Computed values

Q: What does Ziman's formula (on r2SCAN's electron-phonon coupling, with PBEsol's spin-orbit correction) give for ScHfGe4 (Amm2)?
A: The rise of the phonon-limited resistivity with temperature at 300 K is 0.367 % per K.

Q: What does r2SCAN+rVV10 give for the (010) surface of KZnScTe₃ (Cmcm)?
A: The surface energy is 0.31 J/m².

Q: What does optB86b-vdW give for Mg₂ZrN₂ (P-3m1)?
A: The energy of formation is -1.19 eV per atom.

Task: estimate the G0W0 with spin-orbit coupling result for BaGe₂O₅ (Cmce).
Answer: calculated band gap 4.63 eV

Q: What does DD-r2SCANH give for AlSiCN (Pmn2₁)?
A: The calculated band gap is 4.65 eV.

Q: What does r²SCAN give for Nb₃S₂ (I4/mmm)?
A: The resistivity at 300 K of a square wire 8 nm wide in r2SCAN, with any correction for spin-orbit coupling is 35.4 μΩ cm, the Drude lifetime of the electrons at 300 K in r2SCAN, with any correction for spin-orbit coupling is 8.7 fs, the phonon-limited resistivity at 77 K by Ziman's formula in r2SCAN, with any correction for spin-orbit coupling is 4.29 μΩ cm, the plasma energy in r2SCAN is 4.18 eV, the rise of the phonon-limited resistivity with temperature at 300 K in r2SCAN, with any correction for spin-orbit coupling is 0.373 % per K and the ratio of the highest to the lowest resistivity by direction in r2SCAN, with any correction for spin-orbit coupling is 10.37.

Task: estimate the r2SCAN+rVV10 result for Cd₂ZnTe₂S (Cmc2₁).
Answer: lattice thermal conductivity in its best direction at 300 K by the Boltzmann equation in r2SCAN 3.80 W/(m K)

Q: What does r²SCAN give for PrRhGe3 (I4mm)?
A: The bulk modulus is 107 GPa.